Simulation summary

ScAlN2 [P-4m2] (+2% biaxial strain in the (110) plane) was studied in HSE06 hybrid DFT, where its calculated band gap E_g equals 3.38 eV.
alpha-TiPd was studied in HISS, where its calculated band gap E_g equals 0.00 eV.